Calculated properties

Q: What does r2SCAN+rVV10 give for SrSnTe2 [P4/mmm, no. 123]?
A: The average volume of strontium atoms by Bader partitioning is 19.8 Å^3, the average volume of tin atoms by Bader partitioning is 27.7 Å^3 and the average volume of tellurium atoms by Bader partitioning is 45.4 Å^3.

Task: estimate the r2SCAN+rVV10 result for Ba2SmInSe5 [Cmc21].
Answer: average volume of barium atoms by Bader partitioning 27.0 Å^3, average volume of samarium atoms by Bader partitioning 18.8 Å^3, average volume of indium atoms by Bader partitioning 20.1 Å^3 and average volume of selenium atoms by Bader partitioning 35.6 Å^3

Task: estimate the r²SCAN result for Sc6Co2Au [Immm, no. 71].
Answer: average volume of scandium atoms by Bader partitioning 14.3 Å^3, average volume of cobalt atoms by Bader partitioning 25.4 Å^3 and average volume of gold atoms by Bader partitioning 37.7 Å^3

Task: estimate the r²SCAN result for LaBePuN3 [P-1].
Answer: average volume of lanthanum atoms by Bader partitioning 19.8 Å^3, average volume of beryllium atoms by Bader partitioning 1.6 Å^3, average volume of plutonium atoms by Bader partitioning 17.5 Å^3 and average volume of nitrogen atoms by Bader partitioning 16.2 Å^3

Q: What does r²SCAN give for Cu8Zn3Si [P1]?
A: The average volume of copper atoms by Bader partitioning is 11.9 Å^3, the average volume of zinc atoms by Bader partitioning is 11.7 Å^3 and the average volume of silicon atoms by Bader partitioning is 13.8 Å^3.

Task: estimate the r2SCAN+U result for BaMgCrF7 [P21/c, no. 14].
Answer: average volume of barium atoms by Bader partitioning 23.3 Å^3, average volume of magnesium atoms by Bader partitioning 4.5 Å^3, average volume of chromium atoms by Bader partitioning 7.4 Å^3 and average volume of fluorine atoms by Bader partitioning 13.4 Å^3

Task: estimate the r2SCAN+rVV10 result for In2GeI8 [C2/m].
Answer: average volume of indium atoms by Bader partitioning 21.5 Å^3, average volume of germanium atoms by Bader partitioning 19.4 Å^3 and average volume of iodine atoms by Bader partitioning 49.0 Å^3

Q: What does r2SCAN+rVV10 give for Cu3Ga3Te4Se2 [C2, no. 5]?
A: The average volume of copper atoms by Bader partitioning is 16.3 Å^3, the average volume of gallium atoms by Bader partitioning is 16.9 Å^3, the average volume of tellurium atoms by Bader partitioning is 35.5 Å^3 and the average volume of selenium atoms by Bader partitioning is 29.4 Å^3.

Task: estimate the r2SCAN+rVV10 result for Tl3YU2Te6 [C2/m, no. 12].
Answer: average volume of thallium atoms by Bader partitioning 32.3 Å^3, average volume of yttrium atoms by Bader partitioning 16.8 Å^3, average volume of uranium atoms by Bader partitioning 24.5 Å^3 and average volume of tellurium atoms by Bader partitioning 43.4 Å^3

Task: estimate the r²SCAN result for Sr2Ag2Sn3 [Cmcm, no. 63].
Answer: average volume of strontium atoms by Bader partitioning 20.6 Å^3, average volume of silver atoms by Bader partitioning 24.4 Å^3 and average volume of tin atoms by Bader partitioning 34.5 Å^3

Task: estimate the r2SCAN+U result for SrMgFe(PO4)2 [P-1, no. 2].
Answer: average volume of strontium atoms by Bader partitioning 17.0 Å^3, average volume of magnesium atoms by Bader partitioning 5.1 Å^3, average volume of iron atoms by Bader partitioning 9.6 Å^3, average volume of phosphorus atoms by Bader partitioning 2.8 Å^3 and average volume of oxygen atoms by Bader partitioning 14.7 Å^3

Task: estimate the r2SCAN+rVV10 result for C13H10F2N2O3 [P-1].
Answer: average volume of carbon atoms by Bader partitioning 9.2 Å^3, average volume of hydrogen atoms by Bader partitioning 5.1 Å^3, average volume of oxygen atoms by Bader partitioning 17.6 Å^3, average volume of nitrogen atoms by Bader partitioning 15.7 Å^3 and average volume of fluorine atoms by Bader partitioning 14.4 Å^3

Q: What does r2SCAN+rVV10 give for N2S3O2 [C2/c]?
A: The average volume of nitrogen atoms by Bader partitioning is 15.4 Å^3, the average volume of sulfur atoms by Bader partitioning is 16.9 Å^3 and the average volume of oxygen atoms by Bader partitioning is 17.2 Å^3.

Q: What does r2SCAN+rVV10 give for C11H19Cl2FeN2PS [P-1, no. 2]?
A: The average volume of chlorine atoms by Bader partitioning is 34.5 Å^3.

Task: estimate the r²SCAN result for Ca2Ru2Zn15 [R-3m].
Answer: average volume of calcium atoms by Bader partitioning 13.9 Å^3, average volume of ruthenium atoms by Bader partitioning 18.5 Å^3 and average volume of zinc atoms by Bader partitioning 15.4 Å^3

Q: What does r2SCAN+rVV10 give for MgScGaCl6 [P-31c, no. 163]?
A: The average volume of magnesium atoms by Bader partitioning is 5.5 Å^3, the average volume of scandium atoms by Bader partitioning is 9.6 Å^3, the average volume of gallium atoms by Bader partitioning is 23.3 Å^3 and the average volume of chlorine atoms by Bader partitioning is 31.6 Å^3.